Crystal	Space group	Functional	Volume [Å³ per atom]
tetragonal Ga2ZnPdSr	I-4m2, tetragonal	r2SCAN+D3(BJ)	19.8